Simulation summary

trigonal SnCl2O3S2 [P3121, No. 152] by r2SCAN+D3(BJ) => crystallographic density Dx 3.201 g cm⁻³, average nearest-neighbor distance 1.841 Å, lattice constant a 6.604 Å, cell parameter along the c axis 12.43 Å, average distance from the Cl site to its first coordination shell 2.337 Å
Fe7Pd2 [P-3m1] by DFT-PBEsol => crystallographic density Dx 9.114 g cm⁻³, average nearest-neighbor distance 2.466 Å, lattice constant a 4.106 Å, cell parameter along the c axis 7.535 Å, average distance from the Pd site to its 8 nearest neighbors 2.528 Å
Ti3NbSiC2 [Cmcm] by DFT-r2SCAN => crystallographic density Dx 5.307 g cm⁻³, average nearest-neighbor distance 2.181 Å, lattice constant a 3.214 Å, unit-cell parameter b 10.25 Å, cell parameter along the c axis 10.96 Å, average distance from the Nb site to its 2 nearest neighbors 2.171 Å
trigonal copper aluminum fluoride CuAlF6 [P-3, No. 147] by DFT-r2SCAN (remark: doubtful) => crystallographic density Dx 3.955 g cm⁻³, average nearest-neighbor distance 1.834 Å, lattice constant a 4.820 Å, cell parameter along the c axis 12.80 Å
trigonal W3S2Se4 [P3m1, No. 156] by r2SCAN+D3(BJ) => crystallographic density Dx 8.502 g cm⁻³, average nearest-neighbor distance 2.489 Å, lattice constant a 3.253 Å, cell parameter along the c axis 19.85 Å, average distance from the W site to its 6 nearest neighbors 2.489 Å
orthorhombic CuAsS [Pbcn, No. 60] by DFT-r2SCAN => crystallographic density Dx 4.903 g cm⁻³, average nearest-neighbor distance 2.274 Å, lattice constant a 11.37 Å, unit-cell parameter b 6.551 Å, cell parameter along the c axis 18.60 Å, average distance from the S site to its 4 nearest neighbors 2.284 Å; vs experiment: CuAsS (lautite, Pna21): density = 4.9 g/cm³
FeNiAg2 [P4mm] by DFT-PBEsol => crystallographic density Dx 9.912 g cm⁻³, average nearest-neighbor distance 2.555 Å, lattice constant a 2.740 Å, cell parameter along the c axis 7.369 Å, average distance from the Ag site to its 12 nearest neighbors 2.784 Å
L21 MnCo2Al, +1.6% isotropic strain within the (110) plane by DFT-PBEsol => crystallographic density Dx 7.298 g cm⁻³, average nearest-neighbor distance 2.432 Å, shortest bond length from Al to its first coordination sphere 2.434 Å, first-shell Al bond distance (max.) 2.473 Å, out-of-plane strain normal to (110) -0.962 %
tetragonal magnesium hexafluorozirconate [P4/mmm, No. 123], P4/mmm chemical order, 67% hetero-pairs by DFT-HSE06 => crystallographic density Dx 2.927 g cm⁻³, average nearest-neighbor distance 1.998 Å
orthorhombic FeIrNiAl intermetallic [Pmmm, No. 47] by DFT-PBEsol => crystallographic density Dx 11.16 g cm⁻³, average nearest-neighbor distance 2.556 Å, lattice constant a 3.410 Å, unit-cell parameter b 3.808 Å, cell parameter along the c axis 3.822 Å, average distance from the Fe site to its 14 nearest neighbors 2.720 Å
KCNTe [Pbcm] by DFT-PBEsol => crystallographic density Dx 3.216 g cm⁻³, average nearest-neighbor distance 1.825 Å, lattice constant a 7.317 Å, cell parameter along the c axis 7.934 Å
monoclinic tantalum vanadium carbide Ta7VC4 [Pm, No. 6] by DFT-r2SCAN => crystallographic density Dx 14.04 g cm⁻³, average nearest-neighbor distance 2.141 Å, lattice constant a 4.894 Å, unit-cell parameter b 3.050 Å, cell parameter along the c axis 10.82 Å, angle β between the conventional lattice vectors a and c 90.18 °